DFT results

Calculations on AsN3Sr2 (#36) (spin polarization neglected) with r2SCAN yield a mass density of 4.68 g/cm3 and a cohesive energy E_c of 4.10 eV/atom.
Calculations on As3CoMo2 (#71) with r2SCAN+rVV10 yield an atomic volume of 14.8 Å3/atom.